| Formula | Case | Functional | Remark | Mean Born effective charge Z*aa of W [e] | avg. W Born effective charge (BEC, bb component) [e] | ⟨Z*cc⟩ of W [e] | Mean Born effective charge Z*aa of O [e] | avg. O Born effective charge (BEC, bb component) [e] | ⟨Z*cc⟩ of O [e] |
|---|---|---|---|---|---|---|---|---|---|
| perovskite BaTiO₃ with 1 substitutional W_Ti and 1 V_Ba in 8 formula units | lowest-energy configuration found, zero stress, space group R3m, pseudocubic axes with a ≤ b ≤ c | PBEsol on r2SCAN+rVV10 geometries | not checked against measurements | 8.74 | 8.74 | 8.74 | -3.02 | -3.02 | -3.02 |